DFT results

[MACE-MPA-0 (machine-learned potential)] NiPdCo₂ in P-6m2: elastic constant C44 = 84.78 GPa, Poisson's ratio (Hill average) = 0.301, longitudinal speed of sound in a polycrystal = 5.869 km/s, transverse speed of sound in a polycrystal = 3.134 km/s, elastic Debye temperature = 451.8 K
[PET-OMat-S (machine-learned potential)] zircon-type LuVO4 in I41/amd: lowest optical phonon at the zone centre (negative if imaginary) = 97.89 cm⁻¹
[HSE06] ordered Cd₀.₅Mg₀.₅S₀.₅Se₀.₅ in P3m1: calculated smallest direct gap = 2.327 eV
[PBE+D3(BJ)] GaB₅N₄P₂ in Cm: volume = 12.4 Å³/atom
[PBE] PbSrRb₂Br₆ in P2₁/c, under uniaxial strain of -2.4% in the [100] direction: hole mass (harmonic mean over directions) = 0.511 m_e, energy relative to the unstrained cell = 1.752 meV/atom, uniaxial stress, positive in tension = -0.565 GPa
[PBE+D3(BJ)] Ta2WMoSe8 in Pmm2, +2.4% biaxial strain in the (010) plane: longest distance from Ta to its first shell of neighbours = 2.605 Å, strain normal to the (010) plane = -1.001 %
[rVV10] Co3BN3 in P4/mmm (remark: not the ground state; doubtful): formation energy = 0.26 eV/atom
[PET-MAD-S 1.6 (machine-learned potential)] w-boron nitride in P6₃mc (remark: doubtful: it includes the strain energy of another functional's geometry): energy relative to the P63/mmc structure = 65.70 meV/atom
[PBEsol] ordered Cd₀.₅Hg₀.₅Se in P3m1, fixed CdHgS₂ cell: mean distance to the nearest neighbour = 2.533 Å, mean distance from the Se site to its 4 nearest neighbours = 2.537 Å
[PBEsol] CoAgAl2 in P4/mmm, on the lattice of CoCuAl2: magnetic moment = 0.11 μB/atom
[HSE03] InBi₂SbTe₆, atomically thin sheet, in-plane ε_xx = ε_yy = +1.5%: calculated band gap = 0.71 eV
[MACE-MPA-0 (machine-learned potential)] PdFe₂Ru in P4/mmm, biaxially strained by -1.5% in the (100) plane (remark: not the ground state): volume = 13.7 Å³/atom
[PBE] cubic perovskite rubidium lead trichloride: hole mass (harmonic mean over directions) = 0.213 m_e
[PBE] Ba2NiMoSe6 in Fm-3m: density of states within about 0.2 eV of the Fermi level = 0.828 states/eV per atom, spin polarisation near the Fermi level = 21.94 %, largest spin moment on one atom = 0.745 μB
[PBEsol] V₂TiWSi₄ in Pmm2, biaxially strained by -1.5% in the (100) plane: density of states within about 0.2 eV of the Fermi level = 0.474 states/eV per atom, energy relative to the unstrained cell = 4.155 meV/atom, mean in-plane stress, positive in tension = -3.252 GPa
[AM05] Ti4C3N in R-3m, +0.75% biaxial strain in the (0001) plane: volume = 9.8 Å³/atom
[PBE] ZrTiCrN3 in P3m1, on the lattice of ZrTiMoN3: magnetic moment = 0.38 μB/atom
[PBE] AlAsO4 in I-4 (remark: without LO-TO splitting): highest zone-center phonon = 933 cm-1
[LAK] Sc₂AlN₃ in P-3m1 (remark: without LO-TO splitting): highest zone-center phonon = 722 cm-1
[PBE] LiPbI3 in Pm-3m: density = 3.868 g/cm³, mean distance to the nearest neighbour = 3.435 Å, lattice constant a = 6.345 Å, mean distance from the Li site to its 12 nearest neighbours = 4.486 Å
[PET-OMat-S (machine-learned potential)] WTaS₂Se₂ in P-6m2 (remark: doubtful: it includes the strain energy of another functional's geometry): formation energy = -0.74 eV/atom
[LDA] wurtzite Si₀.₅Ge₀.₅ in P6₃mc: bulk modulus = 86 GPa
[SCAN] ScYTe₂ in R-3m: density of states within about 0.2 eV of the Fermi level = 0.633 states/eV per atom, mean Fermi velocity = 5.739 10⁵ m/s
[LDA] W₃GeSi₅ in Cm: volume = 13.5 Å³/atom